Computed values

Ga₂AlAs₃ (112̄0) surface (space group #156), 6.0 Å film by PBE+D3 -> ionization potential 5.13 eV
As₂Se₃ (space group #14), isolated sheet, 1 layer by PBE+D3(BJ) -> ionization potential 5.24 eV
Sn₄Se₅S₃, isolated sheet by DFT-PBE (remark: doubtful) -> ionization potential 6.21 eV
In₆P₃SbAs₂ (101̄0) surface (space group #157), 19.2 Å film by HSE06+D3(BJ)-ATM -> calculated band gap 1.20 eV